Calculated properties

reaction Rh(EtCp)(cod)* + H* → Rh(cod)* + EtCpH* on Rh(100), EtCpH: 1-ethylcyclopentadiene, cod: 1,5-cyclooctadiene by harmonic transition-state theory on rev-vdW-DF2 (remark: this method missed its lab check on barriers; an adsorbed state has a lower form, perhaps behind a barrier; the program warned about an electronic state; only an estimate, as no saddle converged) => log10 of the forward rate constant in s⁻¹ (200 °C, per site at unit coverages) 3.0, log10 of the forward rate constant in s⁻¹ (300 °C, per site at unit coverages) 4.7, log10 of the forward rate constant in s⁻¹ (400 °C, per site at unit coverages) 5.9